Simulation summary

[Stillinger-Weber (force field)] Zn4SeTe2S (Cm), +1.6% [001] uniaxial strain, lateral dimensions fixed: strain energy = 2.324 meV atom⁻¹, applied uniaxial stress (σ > 0 for tension) = 1.833 GPa
[CHGNet 0.3.0 (machine-learned potential)] BaFePtP2 (F222), -1.5% uniaxial strain along [110]: strain energy = 0.597 meV atom⁻¹, applied uniaxial stress (σ > 0 for tension) = -0.526 GPa